- NiCN2 (Cmcm, orthorhombic), neutral Ni monovacancy (V_Ni), supercell size: 32 atoms: PBEsol mean outward shift of the defect site's first shell of neighbours 0.149 Å, largest shift of a host atom 0.168 Å
- GeSi13 (C2, monoclinic), neutral Si monovacancy (V_Si) (site 5 of 7), supercell size: 56 atoms: PBEsol mean outward shift of the defect site's first shell of neighbours -0.469 Å, largest shift of a host atom 1.152 Å